Computed values

At the r2SCAN+rVV10 level, CuCdInSe3 (space group I-42d) shows a calculated band gap of 0.18 eV.
According to DFT-HSE06, monosodium cyanamide (space group Pbcm) has a calculated band gap of 5.56 eV.
According to DFT-HSE06, Lu4Al2O9 (space group P21/c) has a calculated band gap of 5.77 eV.
At the DFT-r2SCAN level, TiCo4Ga3 (space group I4/mmm) shows a calculated band gap of 0.00 eV.
At the r2SCAN+rVV10 level, Sr2As (space group I4/mmm) shows a calculated band gap of 0.00 eV.
At the DFT-HSE06 level, LiHoW2O8 (space group C2/c) (remark: 4f levels left out) shows a calculated band gap of 5.00 eV.
At the r2SCANh level, aluminium nitride shows a calculated band gap of 5.67 eV. Experiment gives AlN (P63mc) a band gap of 5.9 eV (hexagonal, 293 K).
According to DFT-HSE06, NaTlBaO3 (space group C2/c) has a calculated band gap of 2.40 eV.